Computed values

According to DFT-LDA, ZnSiN2 in P3m1, No. 156 has a second-order elastic constant C13 of 101.1 GPa, a second-order elastic constant C33 of 433.1 GPa, a second-order elastic constant C44 of 78.37 GPa, a Hill-averaged Poisson ratio of 0.283, a longitudinal acoustic velocity (polycrystalline average) of 8.203 km/s and a S-wave velocity of the polycrystalline material of 4.512 km/s.
According to vdW-DF-cx, K2PdC2 in P-3m1, No. 164 (+2.4% uniaxial deformation along [0001]) has an elastic strain energy of 10.54 meV per atom and a uniaxial stress (+ tensile, − compressive) of 5.616 GPa.